Al4P3As (P-4m2), neutral P-on-Al antisite (next to 4 P), under +1.5% of biaxial strain in the (001) plane, 32-atom cell, from the pure elements
functional: PET-OMat-S (machine-learned potential)
E<sub>form</sub>: 2.8 eV